{"formula": "zinc-blende InP", "case": "H_i-N_P complex, global-minimum configuration found for each charge state", "xc": "r²SCAN", "lowest principal value of the elastic dipole (positive if it expands the crystal) (charge +1, Fermi level at the valence band top) [eV]": -4.6, "middle principal value of the elastic dipole (positive if it expands the crystal) (charge +1, Fermi level at the valence band top) [eV]": -4.6, "highest principal value of the elastic dipole (positive if it expands the crystal) (charge +1, Fermi level at the valence band top) [eV]": 3.2}
{"formula": "beta-Si3N4", "sg": "P63/m, No. 176", "case": "Sn_i center, in the energetically most favorable arrangement on its migration route", "xc": "HSE", "remark": "not checked against measurements", "lowest principal value of the elastic dipole (positive if it expands the crystal) (charge 0) [eV]": 4.1, "middle principal value of the elastic dipole (positive if it expands the crystal) (charge 0) [eV]": 15.5, "highest principal value of the elastic dipole (positive if it expands the crystal) (charge 0) [eV]": 15.5}
{"formula": "monoclinic ZrO2", "sg": "P21/c", "case": "Mg on Zr's site, in its lowest form at each charge", "xc": "HSE", "remark": "not checked against measurements", "lowest principal value of the elastic dipole (positive if it expands the crystal) (charge 0) [eV]": -6.4, "middle principal value of the elastic dipole (positive if it expands the crystal) (charge 0) [eV]": -3.0, "highest principal value of the elastic dipole (positive if it expands the crystal) (charge 0) [eV]": 4.5}
{"formula": "hexagonal GaN", "case": "Ga_i center, global-minimum configuration found for each charge state", "xc": "DD-r2SCAN", "remark": "not checked against measurements", "lowest principal value of the elastic dipole (positive if it expands the crystal) (charge +1, Fermi level at the valence band top) [eV]": 14.1, "middle principal value of the elastic dipole (positive if it expands the crystal) (charge +1, Fermi level at the valence band top) [eV]": 22.0, "highest principal value of the elastic dipole (positive if it expands the crystal) (charge +1, Fermi level at the valence band top) [eV]": 38.3}
{"formula": "rock-salt MgO", "case": "H_i-V_Mg complex, global-minimum configuration found for each charge state", "xc": "HSE", "remark": "not checked against measurements", "lowest principal value of the elastic dipole (positive if it expands the crystal) (charge -1, Fermi level at the valence band top) [eV]": 0.4, "middle principal value of the elastic dipole (positive if it expands the crystal) (charge -1, Fermi level at the valence band top) [eV]": 3.9, "highest principal value of the elastic dipole (positive if it expands the crystal) (charge -1, Fermi level at the valence band top) [eV]": 3.9}
{"formula": "cubic BN", "case": "H_i-V_B complex, global-minimum configuration found for each charge state", "xc": "DD-r2SCAN", "remark": "not checked against measurements", "lowest principal value of the elastic dipole (positive if it expands the crystal) (charge -2, Fermi level at the valence band top) [eV]": 3.4, "middle principal value of the elastic dipole (positive if it expands the crystal) (charge -2, Fermi level at the valence band top) [eV]": 9.7, "highest principal value of the elastic dipole (positive if it expands the crystal) (charge -2, Fermi level at the valence band top) [eV]": 9.7}
{"formula": "α-Ti", "case": "Zn_Ti center", "xc": "GGA-PBEsol", "remark": "this method missed its lab check", "lowest principal value of the elastic dipole (positive if it expands the crystal) [eV]": -3.1, "middle principal value of the elastic dipole (positive if it expands the crystal) [eV]": -3.1, "highest principal value of the elastic dipole (positive if it expands the crystal) [eV]": -2.1}
{"formula": "4H-SiC", "sg": "P63mc, No. 186", "case": "Cr_Si center, global-minimum configuration found for each charge state", "xc": "DD-r2SCAN", "remark": "not checked against measurements", "lowest principal value of the elastic dipole (positive if it expands the crystal) (charge -1, Fermi level at the valence band top) [eV]": 5.1, "middle principal value of the elastic dipole (positive if it expands the crystal) (charge -1, Fermi level at the valence band top) [eV]": 7.0, "highest principal value of the elastic dipole (positive if it expands the crystal) (charge -1, Fermi level at the valence band top) [eV]": 10.9}
{"formula": "diamond-cubic Ge", "case": "F_i-N_Ge complex, global-minimum configuration found for each charge state", "xc": "DD-r2SCAN", "lowest principal value of the elastic dipole (positive if it expands the crystal) (charge 0) [eV]": -12.0, "middle principal value of the elastic dipole (positive if it expands the crystal) (charge 0) [eV]": -10.8, "highest principal value of the elastic dipole (positive if it expands the crystal) (charge 0) [eV]": 13.2}
{"formula": "HfO2", "sg": "Pca21", "case": "Zr on Hf's site, in its lowest form at each charge", "xc": "r²SCAN", "remark": "not checked against measurements", "lowest principal value of the elastic dipole (positive if it expands the crystal) (charge 0) [eV]": 0.9, "middle principal value of the elastic dipole (positive if it expands the crystal) (charge 0) [eV]": 1.0, "highest principal value of the elastic dipole (positive if it expands the crystal) (charge 0) [eV]": 1.4}
{"formula": "C", "sg": "Fd-3m", "case": "Os on C's site, in its lowest form at each charge", "xc": "r²SCAN", "lowest principal value of the elastic dipole (positive if it expands the crystal) (charge +1, Fermi level at the valence band top) [eV]": 37.7, "middle principal value of the elastic dipole (positive if it expands the crystal) (charge +1, Fermi level at the valence band top) [eV]": 37.7, "highest principal value of the elastic dipole (positive if it expands the crystal) (charge +1, Fermi level at the valence band top) [eV]": 44.3}
{"formula": "α-Al2O3", "sg": "R-3c, No. 167", "case": "V_O-S_O complex, in the energetically most favorable arrangement on its migration route", "xc": "r²SCAN", "remark": "a rival form or path lies close; not checked against measurements", "lowest principal value of the elastic dipole (positive if it expands the crystal) (charge +2, Fermi level at the valence band top) [eV]": 12.3, "middle principal value of the elastic dipole (positive if it expands the crystal) (charge +2, Fermi level at the valence band top) [eV]": 21.6, "highest principal value of the elastic dipole (positive if it expands the crystal) (charge +2, Fermi level at the valence band top) [eV]": 43.7}
{"formula": "α-quartz SiO2", "sg": "P3221", "case": "Fe on Si's site, in its lowest form at each charge", "xc": "r²SCAN", "remark": "the supercell may bias an open shell's anisotropy; not checked against measurements", "lowest principal value of the elastic dipole (positive if it expands the crystal) (charge +1, Fermi level at the valence band top) [eV]": -2.0, "middle principal value of the elastic dipole (positive if it expands the crystal) (charge +1, Fermi level at the valence band top) [eV]": -0.8, "highest principal value of the elastic dipole (positive if it expands the crystal) (charge +1, Fermi level at the valence band top) [eV]": 1.0}
{"formula": "zincite (ZnO)", "case": "In_Zn center, global-minimum configuration found for each charge state", "xc": "r²SCAN", "remark": "not checked against measurements", "lowest principal value of the elastic dipole (positive if it expands the crystal) (charge +1, Fermi level at the valence band top) [eV]": 7.3, "middle principal value of the elastic dipole (positive if it expands the crystal) (charge +1, Fermi level at the valence band top) [eV]": 9.2, "highest principal value of the elastic dipole (positive if it expands the crystal) (charge +1, Fermi level at the valence band top) [eV]": 9.2}
{"formula": "β-Ga2O3", "case": "Bi_Ga center, global-minimum configuration found for each charge state", "xc": "HSE", "remark": "not checked against measurements", "lowest principal value of the elastic dipole (positive if it expands the crystal) (charge +2, Fermi level at the valence band top) [eV]": 9.6, "middle principal value of the elastic dipole (positive if it expands the crystal) (charge +2, Fermi level at the valence band top) [eV]": 13.1, "highest principal value of the elastic dipole (positive if it expands the crystal) (charge +2, Fermi level at the valence band top) [eV]": 14.3}
{"formula": "bromellite (BeO)", "case": "H_i-H_i complex, global-minimum configuration found for each charge state", "xc": "DD-r2SCAN", "remark": "the pair may not be bound; not checked against measurements", "lowest principal value of the elastic dipole (positive if it expands the crystal) (charge -2, Fermi level at the valence band top) [eV]": 14.5, "middle principal value of the elastic dipole (positive if it expands the crystal) (charge -2, Fermi level at the valence band top) [eV]": 22.9, "highest principal value of the elastic dipole (positive if it expands the crystal) (charge -2, Fermi level at the valence band top) [eV]": 22.9}
{"formula": "InGaZnO4", "sg": "P2/m", "case": "vacancy of Ga next to a vacancy of O, with its cations ordered, in its lowest form at each charge", "xc": "HSEsol", "remark": "the supercell may bias an open shell's anisotropy; not checked against measurements", "lowest principal value of the elastic dipole (positive if it expands the crystal) (charge 0) [eV]": 0.8, "middle principal value of the elastic dipole (positive if it expands the crystal) (charge 0) [eV]": 5.6, "highest principal value of the elastic dipole (positive if it expands the crystal) (charge 0) [eV]": 7.2}
{"formula": "2H-AlN", "case": "Ru_Al center, global-minimum configuration found for each charge state", "xc": "r²SCAN", "remark": "the spin is unsure; not checked against measurements", "lowest principal value of the elastic dipole (positive if it expands the crystal) (charge -1, Fermi level at the valence band top) [eV]": -4.2, "middle principal value of the elastic dipole (positive if it expands the crystal) (charge -1, Fermi level at the valence band top) [eV]": 16.2, "highest principal value of the elastic dipole (positive if it expands the crystal) (charge -1, Fermi level at the valence band top) [eV]": 16.2}
{"formula": "zinc-blende SiGe", "case": "P_Ge-B_Ge complex, ordered alloy, ground-state structure in each charge state", "xc": "HSE", "remark": "not checked against measurements", "lowest principal value of the elastic dipole (positive if it expands the crystal) (charge 0) [eV]": -15.2, "middle principal value of the elastic dipole (positive if it expands the crystal) (charge 0) [eV]": -15.0, "highest principal value of the elastic dipole (positive if it expands the crystal) (charge 0) [eV]": -14.6}
{"formula": "hexagonal La2O3", "sg": "P-3m1", "case": "Sn on La's site, in its lowest form at each charge", "xc": "HSE", "remark": "not checked against measurements", "lowest principal value of the elastic dipole (positive if it expands the crystal) (charge +1, Fermi level at the valence band top) [eV]": -5.6, "middle principal value of the elastic dipole (positive if it expands the crystal) (charge +1, Fermi level at the valence band top) [eV]": -5.5, "highest principal value of the elastic dipole (positive if it expands the crystal) (charge +1, Fermi level at the valence band top) [eV]": 2.2}
{"formula": "C54 TiSi2", "sg": "Fddd", "case": "Pd on Ti's site", "xc": "GGA-PBEsol", "remark": "not checked against measurements", "lowest principal value of the elastic dipole (positive if it expands the crystal) [eV]": -3.0, "middle principal value of the elastic dipole (positive if it expands the crystal) [eV]": -0.2, "highest principal value of the elastic dipole (positive if it expands the crystal) [eV]": 0.6}
{"formula": "Si-I", "case": "Ru_i center, global-minimum configuration found for each charge state", "xc": "r²SCAN", "remark": "the spin is unsure", "lowest principal value of the elastic dipole (positive if it expands the crystal) (charge +1, Fermi level at the valence band top) [eV]": 0.3, "middle principal value of the elastic dipole (positive if it expands the crystal) (charge +1, Fermi level at the valence band top) [eV]": 0.3, "highest principal value of the elastic dipole (positive if it expands the crystal) (charge +1, Fermi level at the valence band top) [eV]": 3.5}
{"formula": "theta-CuAl2", "sg": "I4/mcm", "case": "Pd on Cu's site", "xc": "GGA-PBEsol", "remark": "not checked against measurements", "lowest principal value of the elastic dipole (positive if it expands the crystal) [eV]": 2.7, "middle principal value of the elastic dipole (positive if it expands the crystal) [eV]": 2.7, "highest principal value of the elastic dipole (positive if it expands the crystal) [eV]": 4.0}
{"formula": "cubic In2O3", "case": "O_i-O_i complex, global-minimum configuration found for each charge state", "xc": "DD-r2SCAN", "remark": "not checked against measurements", "lowest principal value of the elastic dipole (positive if it expands the crystal) (charge -2, Fermi level at the valence band top) [eV]": 17.4, "middle principal value of the elastic dipole (positive if it expands the crystal) (charge -2, Fermi level at the valence band top) [eV]": 20.9, "highest principal value of the elastic dipole (positive if it expands the crystal) (charge -2, Fermi level at the valence band top) [eV]": 22.2}
{"formula": "sinoite (Si2N2O)", "case": "Ge_i center, in the energetically most favorable arrangement on its migration route", "xc": "r²SCAN", "remark": "not checked against measurements", "lowest principal value of the elastic dipole (positive if it expands the crystal) (charge +2, Fermi level at the valence band top) [eV]": -4.2, "middle principal value of the elastic dipole (positive if it expands the crystal) (charge +2, Fermi level at the valence band top) [eV]": -2.3, "highest principal value of the elastic dipole (positive if it expands the crystal) (charge +2, Fermi level at the valence band top) [eV]": 3.2}
{"formula": "HfZrO4", "sg": "Pc, No. 7", "case": "Co_i center, atomically ordered alloy, minimum-energy site along the migration pathway", "xc": "HSE", "remark": "a rival form or path lies close; the supercell may bias an open shell's anisotropy; not checked against measurements", "lowest principal value of the elastic dipole (positive if it expands the crystal) (charge 0) [eV]": 9.8, "middle principal value of the elastic dipole (positive if it expands the crystal) (charge 0) [eV]": 11.4, "highest principal value of the elastic dipole (positive if it expands the crystal) (charge 0) [eV]": 14.3}
{"formula": "rutile GeO2", "case": "Al_Ge center, global-minimum configuration found for each charge state", "xc": "DD-r2SCAN", "remark": "the supercell may bias an open shell's anisotropy; not checked against measurements", "lowest principal value of the elastic dipole (positive if it expands the crystal) (charge 0) [eV]": -1.2, "middle principal value of the elastic dipole (positive if it expands the crystal) (charge 0) [eV]": 1.0, "highest principal value of the elastic dipole (positive if it expands the crystal) (charge 0) [eV]": 5.1}
{"formula": "cubic Sc2O3", "sg": "Ia-3", "case": "N on O's site, in its lowest form at each charge", "xc": "HSE", "remark": "the supercell may bias an open shell's anisotropy; not checked against measurements", "lowest principal value of the elastic dipole (positive if it expands the crystal) (charge +2, Fermi level at the valence band top) [eV]": 0.1, "middle principal value of the elastic dipole (positive if it expands the crystal) (charge +2, Fermi level at the valence band top) [eV]": 6.1, "highest principal value of the elastic dipole (positive if it expands the crystal) (charge +2, Fermi level at the valence band top) [eV]": 12.7}
{"formula": "ZrSiO4", "sg": "I41/amd, No. 141", "case": "Y_Zr center, global-minimum configuration found for each charge state", "xc": "HSE", "remark": "the supercell may bias an open shell's anisotropy; not checked against measurements", "lowest principal value of the elastic dipole (positive if it expands the crystal) (charge +1, Fermi level at the valence band top) [eV]": 12.5, "middle principal value of the elastic dipole (positive if it expands the crystal) (charge +1, Fermi level at the valence band top) [eV]": 13.6, "highest principal value of the elastic dipole (positive if it expands the crystal) (charge +1, Fermi level at the valence band top) [eV]": 18.5}